O vacancy with added S near the amorphous SiO2/amorphous InGaZnO4 interface, 0.8 Å deep in a-InGaZnO4, measured from interface 1 / hybrid DFT (HSE06) (remark: one site in one model; a metastable level; the glass itself may hold the carrier; the passivant doesn't stay bonded at the defect; includes a wider rearrangement of the stack; an unsure charge correction; its depth differs with its charge; this method missed its lab check) / E(+5/+4) − EV, with EV of amorphous InGaZnO4: 1.72 eV